Q: What does DFT (r2SCAN) give for Ti4Rh15Sn in P4/mmm?
A: The width of hyperbolic range is 0.00 eV and the mean interband ε2 from 800 to 2500 nm is 53.

Task: estimate the DFT (r2SCAN) result for BaAg₂Zn₃ in C2/m.
Answer: width of hyperbolic range 0.00 eV and mean interband ε2 from 800 to 2500 nm 46